Computed values

## Ga2HfY2 (space group P4/mbm, no. 127), (100)-oriented surface, 10.9 Å thick film
v2-sregTM results
density of states within about 0.2 eV of the Fermi level: 1.097 states/eV per atom

## MoW2Nb2Ta, (100)-oriented film, film thickness ~10 Å, plane indexed on the ordered lattice, Al replacing the outermost Mo atoms
EV93 results
density of states within about 0.2 eV of the Fermi level: 0.953 states/eV per atom

## W2VSi6 (space group I4/mmm, no. 139), (110)-oriented surface, 9.0 Å thick film
optB88-vdW results
density of states within about 0.2 eV of the Fermi level: 0.631 states/eV per atom

## Hf2FeCu (space group P4/mmm), (110) surface, 4.4 Å film
HSE06 results
density of states within about 0.2 eV of the Fermi level: 0.510 states/eV per atom
spin polarisation near the Fermi level: -2.99 %
largest spin moment on one atom: 2.164 μB

## Al3Co2RhHf3, (10-10)-oriented film, film thickness ~12 Å, plane indexed on the ordered lattice, Zr replacing the outermost Hf atoms
PBEsol results
density of states within about 0.2 eV of the Fermi level: 0.775 states/eV per atom

## NiRh8 (space group I4/mmm, no. 139), (110)-oriented surface, 16.9 Å thick film
r2SCAN results
density of states within about 0.2 eV of the Fermi level: 1.583 states/eV per atom

## Pd2Mo (space group R-3m, no. 166), (0001)-oriented surface, 13.5 Å thick film
BLYP results
density of states within about 0.2 eV of the Fermi level: 1.112 states/eV per atom

## Al3Cu2CoZrHf2 (space group Amm2, no. 38)
HSE06 results
density of states within about 0.2 eV of the Fermi level: 0.487 states/eV per atom